First-principles data

Crystal & System & Theory & Remark & Shortest bond from adsorbate N to surface As [Å] & Shortest bond from adsorbate N to surface Ga [Å] & Shortest hydrogen bond (N-H···O, from the adsorbate's H to the acceptor) [Å] & Largest change in N-H bond length on adsorption [Å] \\
\hline
NH2 on GaAs(110) with OH on all top Ga sites and H on all top As sites, one per site & adsorbed as the whole molecule, 0.74 per square nanometre & r²SCAN+rVV10 & the surface is metastable, as it has a lower form; at best metastable, as a reacted form is lower in r2SCAN+rVV10; a bond of the surface opens & 2.27 & 1.92 & 2.03 & -0.011 \\